DFT results

amorphous In-Ga-Zn oxide (In:Ga:Zn = 2:2:1), O atom (bonded to 4 In; 3.74 Å from the defect) at interstitial H (charge +1; as a hydroxyl; nearest metals Zn at 2.5 Å, Zn at 2.6 Å, Ga at 2.7 Å, In at 2.7 Å and In at 2.9 Å) / DFT (r2SCAN) (remark: not checked against measurements; a learned potential made the glass; without the cell's charged background, about 0.2 eV higher per unit of positive charge; with the core hole its sign may differ) / initial-state ΔBE(O 1s) vs. the O mean in the defect-free film: 0.83 eV / O 1s binding energy shift without final-state effects, relative to the same atom in the absence of the defect: 0.18 eV
a-In–Ga–Zn–O with cation ratio In:Ga:Zn = 1:4:1, O atom (neighbours Ga at 1.81 Å (which has 4 O), Ga at 1.90 Å (3 O), Ga at 2.04 Å (5 O); 2.89 Å from the defect) at an O vacancy (charge 0; the missing O was bonded to 1 In and 2 Ga; nearest metals Ga at 1.3 Å, Ga at 1.6 Å, In at 2.2 Å, In at 3.4 Å and Ga at 3.4 Å) / DFT (r2SCAN) (remark: not checked against measurements; a learned potential made the glass; with the core hole its sign may differ) / initial-state ΔBE(O 1s) vs. the O mean in the defect-free film: 0.06 eV / O 1s binding energy shift without final-state effects, relative to the same atom in the absence of the defect: -0.36 eV
amorphous Ga-Zn oxide (Ga:Zn = 1:1), O atom (bonded to 2 Ga and 1 Zn; 2.84 Å from the defect) at an O vacancy (charge +2; the missing O was bonded to 2 Ga and 1 Zn; nearest metals Zn at 2.7 Å, Ga at 2.7 Å, Ga at 3.1 Å, Zn at 3.7 Å and Ga at 3.8 Å) / DFT (r2SCAN) (remark: not checked against measurements; a learned potential made the glass; without the cell's charged background, about 0.2 eV higher per unit of positive charge; with the core hole its sign may differ) / initial-state ΔBE(O 1s) vs. the O mean in the defect-free film: 0.39 eV / O 1s binding energy shift without final-state effects, relative to the same atom in the absence of the defect: 0.24 eV
non-crystalline InGaZnO4, O atom (neighbours Zn at 1.94 Å (which has 4 O), Zn at 1.97 Å (4 O), In at 2.16 Å (4 O), In at 2.16 Å (5 O); 2.74 Å from the defect) at an O vacancy holding two H (charge 0; as two H on metals; the missing O was bonded to 1 In, 1 Ga and 1 Zn; nearest metals Ga at 1.9 Å, Zn at 2.3 Å, In at 2.5 Å, Ga at 2.8 Å and Ga at 3.1 Å) / DFT (r2SCAN) (remark: not checked against measurements; a learned potential made the glass; includes a lasting rearrangement of the glass; with the core hole its sign may differ) / initial-state ΔBE(O 1s) vs. the O mean in the defect-free film: 0.01 eV / O 1s binding energy shift without final-state effects, relative to the same atom in the absence of the defect: -0.49 eV
amorphous oxide of In and Zn in the atomic ratio 1:3, O atom (bonded to 1 In and 3 Zn; 2.78 Å from the defect) at interstitial H (charge -1; as H on metal; nearest metals Zn at 1.6 Å, Zn at 1.7 Å, In at 2.7 Å, Zn at 2.7 Å and In at 2.8 Å) / DFT (r2SCAN) (remark: not checked against measurements; a learned potential made the glass; usually not the lowest form at this charge; without the cell's charged background, about 0.2 eV higher per unit of positive charge; with the core hole its sign may differ) / initial-state ΔBE(O 1s) vs. the O mean in the defect-free film: 0.01 eV / O 1s binding energy shift without final-state effects, relative to the same atom in the absence of the defect: -0.15 eV
a-In–Ga–Zn–O with cation ratio In:Ga:Zn = 3:1:1, O atom (neighbours Ga at 1.82 Å (which has 4 O), Zn at 1.94 Å (4 O), In at 2.13 Å (5 O); 2.5 Å from the defect) at interstitial H (charge -1; as H on metal; nearest metals Zn at 1.7 Å, In at 1.9 Å, Zn at 2.5 Å, Ga at 3.0 Å and In at 3.1 Å) / DFT (r2SCAN) (remark: not checked against measurements; a learned potential made the glass; usually not the lowest form at this charge; without the cell's charged background, about 0.2 eV higher per unit of positive charge; with the core hole its sign may differ) / initial-state ΔBE(O 1s) vs. the O mean in the defect-free film: -0.35 eV / O 1s binding energy shift without final-state effects, relative to the same atom in the absence of the defect: -0.85 eV
amorphous In-Ga oxide (In:Ga = 1:2), O atom (bonded to 1 In and 3 Ga; to 3 Ga without the defect; 3.74 Å from the defect) at an O vacancy (charge 0; the missing O was bonded to 1 In and 2 Ga; nearest metals Ga at 1.4 Å, Ga at 2.0 Å, In at 2.1 Å, Ga at 3.4 Å and Ga at 3.4 Å) / DFT (r2SCAN) (remark: not checked against measurements; a learned potential made the glass; with the core hole its sign may differ) / initial-state ΔBE(O 1s) vs. the O mean in the defect-free film: 0.01 eV / O 1s binding energy shift without final-state effects, relative to the same atom in the absence of the defect: 0.06 eV
a-In–Ga–Zn–O with cation ratio In:Ga:Zn = 2:1:1, O atom (bonded to 2 In and 1 Zn; 3.82 Å from the defect) at interstitial H (charge -1; as H on metal; nearest metals In at 1.9 Å, In at 1.9 Å, In at 2.9 Å, Zn at 3.3 Å and Ga at 3.4 Å) / DFT (r2SCAN) (remark: not checked against measurements; a learned potential made the glass; usually not the lowest form at this charge; without the cell's charged background, about 0.2 eV higher per unit of positive charge; with the core hole its sign may differ) / initial-state ΔBE(O 1s) vs. the O mean in the defect-free film: -0.21 eV / O 1s binding energy shift without final-state effects, relative to the same atom in the absence of the defect: 0.03 eV
a-In–Ga–Zn–O with cation ratio In:Ga:Zn = 1:3:6, O atom (bonded to 2 Ga; 3.86 Å from the defect) at an O vacancy holding one H (charge -1; as H on metal; the missing O was bonded to 2 Ga and 1 Zn; nearest metals Ga at 1.8 Å, Zn at 2.0 Å, Ga at 2.4 Å, Zn at 2.5 Å and Zn at 3.1 Å) / DFT (r2SCAN) (remark: not checked against measurements; a learned potential made the glass; it may ionize in a larger cell; metals trap two of the electrons, and in HSE06 such forms are almost never as stable as charge +1; without the cell's charged background, about 0.2 eV higher per unit of positive charge; with the core hole its sign may differ) / initial-state ΔBE(O 1s) vs. the O mean in the defect-free film: -0.58 eV / O 1s binding energy shift without final-state effects, relative to the same atom in the absence of the defect: 0.10 eV
a-In–Ga–Zn–O with cation ratio In:Ga:Zn = 5:1:3, O atom (bonded to 4 In; 3.82 Å from the defect) at an O vacancy holding one H (charge -1; as H on metal; the missing O was bonded to 1 Ga and 2 Zn; nearest metals Zn at 2.0 Å, Zn at 2.0 Å, Ga at 2.1 Å, In at 2.6 Å and Ga at 3.3 Å) / DFT (r2SCAN) (remark: not checked against measurements; a learned potential made the glass; metals trap two of the electrons, and in HSE06 such forms are almost never as stable as charge +1; without the cell's charged background, about 0.2 eV higher per unit of positive charge; with the core hole its sign may differ) / initial-state ΔBE(O 1s) vs. the O mean in the defect-free film: 0.08 eV / O 1s binding energy shift without final-state effects, relative to the same atom in the absence of the defect: -0.13 eV
amorphous oxide of In and Zn in the atomic ratio 1:1, O atom (bonded to 4 In; 3.98 Å from the defect) at an O vacancy (charge +2; the missing O was bonded to 3 In; nearest metals In at 1.9 Å, In at 2.1 Å, In at 2.6 Å, Zn at 2.9 Å and Zn at 3.3 Å) / DFT (r2SCAN) (remark: not checked against measurements; a learned potential made the glass; without the cell's charged background, about 0.2 eV higher per unit of positive charge; with the core hole its sign may differ) / initial-state ΔBE(O 1s) vs. the O mean in the defect-free film: 0.11 eV / O 1s binding energy shift without final-state effects, relative to the same atom in the absence of the defect: -0.06 eV
amorphous oxide of In and Zn in the atomic ratio 1:2, O atom (neighbours Zn at 1.93 Å (which has 4 O), Zn at 1.96 Å (4 O), In at 2.22 Å (6 O), In at 2.32 Å (5 O)), quenched structure 1, no defects / DFT (r2SCAN) (remark: not checked against measurements; a learned potential made the glass) / initial-state ΔBE(O 1s) vs. the O mean in the defect-free film: 0.09 eV
amorphous oxide of Ga and Zn in the atomic ratio 1:5, O atom (neighbours Zn at 1.86 Å (which has 4 O), Zn at 1.87 Å (3 O), Zn at 1.95 Å (4 O); 2.81 Å from the defect) at an O vacancy holding two H (charge 0; as two H on metals; the missing O was bonded to 4 Zn; nearest metals Zn at 1.7 Å, Zn at 1.8 Å, Zn at 2.8 Å, Zn at 2.9 Å and Zn at 3.7 Å) / DFT (r2SCAN) (remark: not checked against measurements; a learned potential made the glass; with the core hole its sign may differ) / initial-state ΔBE(O 1s) vs. the O mean in the defect-free film: -0.47 eV / O 1s binding energy shift without final-state effects, relative to the same atom in the absence of the defect: -0.94 eV
amorphous In-Ga-Zn oxide (In:Ga:Zn = 4:2:3), O atom (bonded to 2 In and 2 Ga; 2.89 Å from the defect) at an O vacancy holding two H (charge +2; as one H on metal and a hydroxyl; the missing O was bonded to 3 In and 1 Zn; nearest metals In at 2.0 Å, Zn at 2.1 Å, In at 2.3 Å, In at 2.7 Å and Ga at 3.1 Å) / DFT (r2SCAN) (remark: not checked against measurements; a learned potential made the glass; without the cell's charged background, about 0.2 eV higher per unit of positive charge; with the core hole its sign may differ) / initial-state ΔBE(O 1s) vs. the O mean in the defect-free film: 0.33 eV / O 1s binding energy shift without final-state effects, relative to the same atom in the absence of the defect: 0.13 eV
a-In–Ga–Zn–O with cation ratio In:Ga:Zn = 10:1:1, O atom (bonded to 2 In and 1 Ga; 3.73 Å from the defect) at interstitial H (charge -1; as a hydroxyl; nearest metals In at 2.4 Å, In at 2.5 Å, In at 2.6 Å, In at 2.9 Å and In at 3.1 Å) / DFT (r2SCAN) (remark: not checked against measurements; a learned potential made the glass; it may ionize in a larger cell; metals trap two of the electrons, and in HSE06 such forms are almost never as stable as charge +1; without the cell's charged background, about 0.2 eV higher per unit of positive charge; with the core hole its sign may differ) / initial-state ΔBE(O 1s) vs. the O mean in the defect-free film: 0.41 eV / O 1s binding energy shift without final-state effects, relative to the same atom in the absence of the defect: 0.25 eV
a-In–Ga–Zn–O with cation ratio In:Ga:Zn = 1:1:2, O atom (bonded to 2 In and 2 Zn; 3.71 Å from the defect) at an O vacancy holding two H (charge +2; as one H on metal and a hydroxyl; the missing O was bonded to 1 In and 3 Zn; nearest metals Zn at 2.0 Å, Zn at 2.0 Å, In at 2.1 Å, Zn at 2.4 Å and Zn at 3.6 Å) / DFT (r2SCAN) (remark: not checked against measurements; a learned potential made the glass; without the cell's charged background, about 0.2 eV higher per unit of positive charge; with the core hole its sign may differ) / initial-state ΔBE(O 1s) vs. the O mean in the defect-free film: 0.62 eV / O 1s binding energy shift without final-state effects, relative to the same atom in the absence of the defect: 0.11 eV
a-In–Ga–Zn–O with cation ratio In:Ga:Zn = 1:2:1, O atom (bonded to 2 In, 1 Ga and 1 Zn; 2.76 Å from the defect) at interstitial H (charge -1; as H on metal; nearest metals Zn at 1.7 Å, Ga at 1.9 Å, Zn at 2.6 Å, Ga at 2.9 Å and In at 3.0 Å) / DFT (r2SCAN) (remark: not checked against measurements; a learned potential made the glass; usually not the lowest form at this charge; includes a lasting rearrangement of the glass; without the cell's charged background, about 0.2 eV higher per unit of positive charge; with the core hole its sign may differ) / initial-state ΔBE(O 1s) vs. the O mean in the defect-free film: -0.59 eV / O 1s binding energy shift without final-state effects, relative to the same atom in the absence of the defect: -0.31 eV
amorphous oxide of Ga and Zn in the atomic ratio 1:2, O atom (bonded to 2 Ga and 1 Zn; 3.09 Å from the defect) at an O vacancy (charge +2; the missing O was bonded to 1 Ga and 2 Zn; nearest metals Zn at 2.5 Å, Zn at 2.5 Å, Ga at 2.9 Å, Ga at 3.1 Å and Ga at 3.4 Å) / DFT (r2SCAN) (remark: not checked against measurements; a learned potential made the glass; includes a lasting rearrangement of the glass; without the cell's charged background, about 0.2 eV higher per unit of positive charge; with the core hole its sign may differ) / initial-state ΔBE(O 1s) vs. the O mean in the defect-free film: -0.19 eV / O 1s binding energy shift without final-state effects, relative to the same atom in the absence of the defect: 0.03 eV
amorphous In2O3, O atom (bonded to 4 In; 3.70 Å from the defect) at an O vacancy (charge 0; the missing O was bonded to 4 In; nearest metals In at 2.0 Å, In at 2.0 Å, In at 2.4 Å, In at 2.7 Å and In at 4.0 Å) / DFT (r2SCAN) (remark: not checked against measurements; a learned potential made the glass; it may ionize in a larger cell; with the core hole its sign may differ) / initial-state ΔBE(O 1s) vs. the O mean in the defect-free film: 0.20 eV / O 1s binding energy shift without final-state effects, relative to the same atom in the absence of the defect: -0.14 eV
amorphous Ga2O3, O atom (bonded to 3 Ga; 3.39 Å from the defect) at interstitial H (charge +1; as a hydroxyl; nearest metals Ga at 2.3 Å, Ga at 2.3 Å, Ga at 2.8 Å, Ga at 2.8 Å and Ga at 3.2 Å) / DFT (r2SCAN) (remark: not checked against measurements; a learned potential made the glass; without the cell's charged background, about 0.2 eV higher per unit of positive charge; with the core hole its sign may differ) / initial-state ΔBE(O 1s) vs. the O mean in the defect-free film: 0.43 eV / O 1s binding energy shift without final-state effects, relative to the same atom in the absence of the defect: 0.13 eV
a-In–Ga–Zn–O with cation ratio In:Ga:Zn = 3:1:2, O atom (bonded to 2 Ga and 2 Zn; 3.05 Å from the defect) at an O vacancy holding one H (charge -1; as H on metal; the missing O was bonded to 2 In and 1 Ga; nearest metals In at 2.0 Å, In at 2.3 Å, Ga at 2.4 Å, Ga at 3.0 Å and Zn at 3.5 Å) / DFT (r2SCAN) (remark: not checked against measurements; a learned potential made the glass; metals trap two of the electrons, and in HSE06 such forms are almost never as stable as charge +1; without the cell's charged background, about 0.2 eV higher per unit of positive charge; with the core hole its sign may differ) / initial-state ΔBE(O 1s) vs. the O mean in the defect-free film: 0.31 eV / O 1s binding energy shift without final-state effects, relative to the same atom in the absence of the defect: -0.10 eV
amorphous oxide of In and Ga in the atomic ratio 3:1, O atom (bonded to 3 In; 2.67 Å from the defect) at an O vacancy holding one H (charge +1; as H on metal; the missing O was bonded to 3 In and 1 Ga; nearest metals Ga at 1.8 Å, In at 2.3 Å, In at 2.4 Å, In at 2.8 Å and In at 3.7 Å) / DFT (r2SCAN) (remark: not checked against measurements; a learned potential made the glass; without the cell's charged background, about 0.2 eV higher per unit of positive charge; with the core hole its sign may differ) / initial-state ΔBE(O 1s) vs. the O mean in the defect-free film: -0.24 eV / O 1s binding energy shift without final-state effects, relative to the same atom in the absence of the defect: 0.12 eV
a-In–Ga–Zn–O with cation ratio In:Ga:Zn = 1:3:2, O atom (bonded to 1 In and 2 Ga; 3.18 Å from the defect) at an O vacancy (charge +2; the missing O was bonded to 3 Ga; nearest metals Ga at 1.9 Å, Ga at 1.9 Å, Ga at 2.4 Å, Zn at 2.7 Å and Zn at 3.1 Å) / DFT (r2SCAN) (remark: not checked against measurements; a learned potential made the glass; without the cell's charged background, about 0.2 eV higher per unit of positive charge; with the core hole its sign may differ) / initial-state ΔBE(O 1s) vs. the O mean in the defect-free film: 0.55 eV / O 1s binding energy shift without final-state effects, relative to the same atom in the absence of the defect: 0.41 eV
amorphous oxide of Ga and Zn in the atomic ratio 2:1, O atom (bonded to 3 Ga; 2.65 Å from the defect) at an O vacancy holding one H (charge -1; as H on metal; the missing O was bonded to 3 Ga; nearest metals Ga at 1.9 Å, Ga at 1.9 Å, Ga at 2.3 Å, Zn at 3.2 Å and Ga at 3.3 Å) / DFT (r2SCAN) (remark: not checked against measurements; a learned potential made the glass; metals trap two of the electrons, and in HSE06 such forms are almost never as stable as charge +1; without the cell's charged background, about 0.2 eV higher per unit of positive charge; with the core hole its sign may differ) / initial-state ΔBE(O 1s) vs. the O mean in the defect-free film: 0.14 eV / O 1s binding energy shift without final-state effects, relative to the same atom in the absence of the defect: -0.13 eV
a-In–Ga–Zn–O with cation ratio In:Ga:Zn = 1:1:4, O atom (bonded to 2 In and 2 Zn; to 1 In, 1 Ga and 2 Zn without the defect; 2.52 Å from the defect) at interstitial H (charge -1; as H on metal; nearest metals Ga at 1.5 Å, In at 2.3 Å, Zn at 2.5 Å, Zn at 2.5 Å and Zn at 3.1 Å) / DFT (r2SCAN) (remark: not checked against measurements; a learned potential made the glass; usually not the lowest form at this charge; includes a lasting rearrangement of the glass; without the cell's charged background, about 0.2 eV higher per unit of positive charge; with the core hole its sign may differ) / initial-state ΔBE(O 1s) vs. the O mean in the defect-free film: -0.18 eV / O 1s binding energy shift without final-state effects, relative to the same atom in the absence of the defect: -0.27 eV
a-In–Ga–Zn–O with cation ratio In:Ga:Zn = 4:1:1, O atom (bonded to 4 In; to 3 In without the defect; 2.47 Å from the defect) at an O vacancy holding two H (charge 0; as two H on metals; the missing O was bonded to 4 In; nearest metals In at 2.2 Å, In at 2.2 Å, In at 2.2 Å, In at 2.3 Å and In at 3.7 Å) / DFT (r2SCAN) (remark: not checked against measurements; a learned potential made the glass; includes a lasting rearrangement of the glass; with the core hole its sign may differ) / initial-state ΔBE(O 1s) vs. the O mean in the defect-free film: -0.04 eV / O 1s binding energy shift without final-state effects, relative to the same atom in the absence of the defect: -0.12 eV